Simulation summary

KTlTiF6 (P3m1) was studied in PBE0 (remark: doubtful: it includes the strain energy of another functional's geometry), where its energy of mixing from K2TiF6 and Tl2TiF6 in the P-3m1 structure equals 5.016 meV/atom.